With r2SCAN meta-GGA, we obtain for the (110) surface of TaMn (Pm-3m) (12.8 Å film) a mean distance to the nearest neighbour of 2.587 Å, a distance between the film's outermost nuclei of 10.76 Å and a shortest distance between two atoms of 2.502 Å.
Calculations on a (0001)-oriented RhAl3 surface (P63/mmc) (11.6 Å film) with r2SCAN meta-GGA yield a mean distance to the nearest neighbour of 2.503 Å, a distance between the film's outermost nuclei of 10.29 Å and a shortest distance between two atoms of 2.457 Å.
Calculations on a (1 1 0)-oriented TiTa2NbC4 surface (P4/mmm) (11.0 Å film) with r2SCAN meta-GGA yield a mean distance to the nearest neighbour of 2.146 Å, a distance between the film's outermost nuclei of 9.086 Å and a shortest distance between two atoms of 2.075 Å.
Calculations on a (10-11)-oriented Rh4Co surface (R-3m) (4.6 Å film) with DFT (PBEsol) yield a mean distance to the nearest neighbour of 2.478 Å, a distance between the film's outermost nuclei of 4.074 Å and a shortest distance between two atoms of 2.389 Å.
Calculations on the (100) surface of RuO2 (P42/mnm) (6.7 Å film) with DFT (PBEsol) yield a mean distance to the nearest neighbour of 1.907 Å, a distance between the film's outermost nuclei of 6.364 Å and a shortest distance between two atoms of 1.893 Å.
With r2SCAN meta-GGA, we obtain for a (1 0 0)-oriented HfTaAu surface (P4/nmm) (5.1 Å film) a mean distance to the nearest neighbour of 2.779 Å, a distance between the film's outermost nuclei of 3.448 Å and a shortest distance between two atoms of 2.730 Å.
Calculations on a (1 0 1)-oriented Sc5Ru4Au surface (P4/mmm) (9.4 Å film) with r2SCAN meta-GGA yield a mean distance to the nearest neighbour of 2.645 Å, a distance between the film's outermost nuclei of 8.797 Å and a shortest distance between two atoms of 2.518 Å.
Calculations on a (1 1 0)-oriented CoPt8 surface (I4/mmm) (5.8 Å film) with r2SCAN meta-GGA yield a mean distance to the nearest neighbour of 2.671 Å, a distance between the film's outermost nuclei of 3.727 Å and a shortest distance between two atoms of 2.669 Å.
With DFT (PBEsol), we obtain for a (10-11)-oriented FeCo2Ni2 surface (R-3m) (4.2 Å film) a mean distance to the nearest neighbour of 2.373 Å, a distance between the film's outermost nuclei of 3.443 Å and a shortest distance between two atoms of 2.354 Å.
Calculations on a (11-20)-oriented Hf3NbC2Si2 surface (P3m1) (6.4 Å film) with r2SCAN meta-GGA yield a mean distance to the nearest neighbour of 2.184 Å, a distance between the film's outermost nuclei of 4.933 Å and a shortest distance between two atoms of 2.028 Å.
With r2SCAN meta-GGA, we obtain for a (1 0 0)-oriented BaGaAl surface (P4/nmm) (6.7 Å film) a mean distance to the nearest neighbour of 2.905 Å, a distance between the film's outermost nuclei of 4.940 Å and a shortest distance between two atoms of 2.614 Å.
With r2SCAN meta-GGA, we obtain for a (1 0 0)-oriented Sr2NbO4 surface (I4/mmm) (8.0 Å film) a mean distance to the nearest neighbour of 2.120 Å, a distance between the film's outermost nuclei of 6.281 Å and a shortest distance between two atoms of 1.938 Å.
Calculations on a (0 1 0)-oriented Pt2GeBi surface (Pbcm) (10.9 Å film) with DFT (PBEsol) yield a mean distance to the nearest neighbour of 2.588 Å, a distance between the film's outermost nuclei of 9.808 Å and a shortest distance between two atoms of 2.476 Å.
Calculations on a (1 0 0)-oriented Co3Ni8 surface (C2/m) (11.3 Å film) with DFT (PBEsol) yield a mean distance to the nearest neighbour of 2.400 Å, a distance between the film's outermost nuclei of 10.72 Å and a shortest distance between two atoms of 2.341 Å.
Calculations on a (0 1 0)-oriented imiterite Ag2HgS2 surface (15.7 Å film) with HSE06 hybrid DFT yield a mean distance to the nearest neighbour of 2.442 Å, a distance between the film's outermost nuclei of 14.29 Å and a shortest distance between two atoms of 2.379 Å.
Calculations on the (010) surface of V2Rh3 (Immm) (3.6 Å film) with DFT (PBEsol) yield a mean distance to the nearest neighbour of 2.275 Å and a distance between the film's outermost nuclei of 3.134 Å.
Calculations on a (1 0 0)-oriented AgSO4 surface (I-4) (5.9 Å film) with r2SCAN meta-GGA yield a mean distance to the nearest neighbour of 1.598 Å, a distance between the film's outermost nuclei of 4.787 Å and a shortest distance between two atoms of 1.474 Å.
Calculations on a (1 1 0)-oriented Mg2Y3In surface (P4/mmm) (10.6 Å film) with r2SCAN meta-GGA yield a mean distance to the nearest neighbour of 3.233 Å, a distance between the film's outermost nuclei of 8.311 Å and a shortest distance between two atoms of 3.203 Å.
With r2SCAN meta-GGA, we obtain for the (10-11) surface of Ca4Pt3 (R-3m) (4.1 Å film) a mean distance to the nearest neighbour of 2.754 Å, a distance between the film's outermost nuclei of 3.399 Å and a shortest distance between two atoms of 2.715 Å.
Calculations on a (11-20)-oriented HfTiNbN3 surface (P3m1) (6.2 Å film) with r2SCAN meta-GGA yield a mean distance to the nearest neighbour of 2.044 Å, a distance between the film's outermost nuclei of 4.758 Å and a shortest distance between two atoms of 1.950 Å.
With r2SCAN meta-GGA, we obtain for a (1 0 0)-oriented Ca2Ni2GaC surface (Immm) (4.0 Å film) a mean distance to the nearest neighbour of 2.094 Å, a distance between the film's outermost nuclei of 3.254 Å and a shortest distance between two atoms of 1.755 Å.
Calculations on the (110) surface of BaSr4Ca (P4/mmm) (10.0 Å film) with r2SCAN meta-GGA (remark: doubtful: the cells may differ in a second way, such as a distortion that only some of them made, so their differences needn't come from the stated change) yield a mean distance to the nearest neighbour of 4.001 Å, a distance between the film's outermost nuclei of 7.066 Å and a shortest distance between two atoms of 3.880 Å.
Calculations on a (1 0 0)-oriented TaNb7 surface (I4/mmm) (6.9 Å film) with r2SCAN meta-GGA yield a mean distance to the nearest neighbour of 2.798 Å, a distance between the film's outermost nuclei of 4.571 Å and a shortest distance between two atoms of 2.773 Å.
With r2SCAN meta-GGA, we obtain for a (10-10)-oriented VCu2 surface (P6/mmm) (10.7 Å film) a mean distance to the nearest neighbour of 2.397 Å, a distance between the film's outermost nuclei of 9.579 Å and a shortest distance between two atoms of 2.394 Å.
With r2SCAN meta-GGA, we obtain for a (10-11)-oriented Ta2Mo5 surface (R-3m) (3.8 Å film) a mean distance to the nearest neighbour of 2.498 Å, a distance between the film's outermost nuclei of 2.587 Å and a shortest distance between two atoms of 2.395 Å.
Calculations on a (1 0 0)-oriented BaCaLa surface (P4/nmm) (7.8 Å film) with r2SCAN meta-GGA yield a mean distance to the nearest neighbour of 3.755 Å, a distance between the film's outermost nuclei of 6.456 Å and a shortest distance between two atoms of 3.491 Å.
Calculations on a thin (100)-oriented layer of Ir3Ni (about 8 Å thick, with Be for the outermost Ir) with DFT (PBEsol) yield a mean distance to the nearest neighbour of 2.241 Å, a height between the outermost atoms of 5.064 Å and a distance from a replaced site to the nearest atom of the rest of the film of 2.169 Å.
Calculations on a (1 1 0)-oriented ScVFe2 surface (P4/mmm) (6.2 Å film) with r2SCAN meta-GGA (remark: doubtful) yield a mean distance to the nearest neighbour of 2.523 Å, a distance between the film's outermost nuclei of 5.072 Å and a shortest distance between two atoms of 2.454 Å.
With r2SCAN meta-GGA, we obtain for a (1 0 0)-oriented Ti6Ni2N surface (C2/m) (20.1 Å film) a mean distance to the nearest neighbour of 2.227 Å, a distance between the film's outermost nuclei of 20.44 Å and a shortest distance between two atoms of 2.042 Å.
Calculations on a two-dimensional structure of InGa2Te2Se (Cm) (1 layer) with HSE06+D3 yield a mean distance to the nearest neighbour of 2.572 Å, a height between the outermost atoms of 5.874 Å, a lattice constant a of 4.057 Å and a lattice constant b of 23.36 Å.
Calculations on a thin (110)-oriented layer of Pt3Pd2 (about 8 Å thick ({100} on the underlying cubic axes), with Cu for the outermost Pd) with DFT (PBEsol) yield a mean distance to the nearest neighbour of 2.655 Å, a height between the outermost atoms of 5.633 Å and a distance from a replaced site to the nearest atom of the rest of the film of 2.640 Å.
With HSE06 hybrid DFT, we obtain for a (1 0 0)-oriented SrCuSF surface (P4/nmm) (5.8 Å film) a mean distance to the nearest neighbour of 2.312 Å, a distance between the film's outermost nuclei of 4.325 Å and a shortest distance between two atoms of 2.219 Å.